Simulation summary

* IrRh3 (space group Pmmm): SOGGA calculated band gap 0.00 eV